First-principles data

* Janus SnSeS (#156), Tb dopant on a Sn site: r2SCAN+rVV10 with HSE06 band edges (remark: further charges may be stable) number of unpaired non-4f electrons (q = 0) 1, number of unpaired non-4f electrons (q = -1) 0.00
* ordered Hg0.25Cd0.75Cl2 (#166), Pm dopant on a Hg site: r2SCAN+rVV10 with HSE06 band edges number of unpaired non-4f electrons (q = +1) 0.00, number of unpaired non-4f electrons (q = 0) 1, number of unpaired non-4f electrons (q = -1) 0.00
* ordered In0.5Al0.5N (#122), Tb dopant on an In site: r2SCAN with HSE06 band edges number of unpaired non-4f electrons (q = +1) 1, number of unpaired non-4f electrons (q = 0) 0.00
* Er2MgSe4 (Fd-3m), Er vacancy: r2SCAN+rVV10 with HSE06 band edges (remark: further charges may be stable) number of unpaired non-4f electrons (q = +3) 0.00, number of unpaired non-4f electrons (q = +2) 1, number of unpaired non-4f electrons (q = +1) 0.00, number of unpaired non-4f electrons (q = -2) 1, number of unpaired non-4f electrons (q = -3) 0.00
* BaZr2F10 (#15), Gd dopant on a Ba site: r2SCAN with HSE06 band edges (remark: further charges may be stable) number of unpaired non-4f electrons (q = +1) 0.00, number of unpaired non-4f electrons (q = 0) 1
* NaPrTe2 (#227), Pr-on-Na antisite: r2SCAN+rVV10 with HSE06 band edges (remark: further charges may be stable) number of unpaired non-4f electrons (q = +2) 0.00, number of unpaired non-4f electrons (q = +1) 1
* NaLaGa4S8 (#70), Tb dopant on a Na site: r2SCAN with HSE06 band edges (remark: further charges may be stable) number of unpaired non-4f electrons (q = +2) 0.00, number of unpaired non-4f electrons (q = +1) 1
* PrOBr (#129), Pr vacancy: r2SCAN+rVV10 with HSE06 band edges number of unpaired non-4f electrons (q = +3) 0.00, number of unpaired non-4f electrons (q = +2) 1, number of unpaired non-4f electrons (q = +1) 0.00, number of unpaired non-4f electrons (q = -2) 1, number of unpaired non-4f electrons (q = -3) 0.00
* Sr2TbAlSe5 (#36), Mg dopant on a Tb site: r2SCAN+rVV10 with HSE06 band edges number of unpaired non-4f electrons (q = +1) 0.00, number of unpaired non-4f electrons (q = 0) 1, number of unpaired non-4f electrons (q = -1) 0.00
* Ca3AlN3 (#14), Pr dopant on a Ca site, site 4e at 0.08 0.14 0.15: r2SCAN with HSE06 band edges (remark: further charges may be stable) number of unpaired non-4f electrons (q = +1) 0.00, number of unpaired non-4f electrons (q = 0) 1
* Cs3Tb2DyS6 (#12), Dy-on-Tb antisite: r2SCAN+rVV10 with HSE06 band edges number of unpaired non-4f electrons (q = +1) 1, number of unpaired non-4f electrons (q = 0) 0.00
* Dy(IO3)3 (#14), Ca dopant on a Dy site: r2SCAN with HSE06 band edges number of unpaired non-4f electrons (q = +1) 0.00, number of unpaired non-4f electrons (q = 0) 1, number of unpaired non-4f electrons (q = -1) 0.00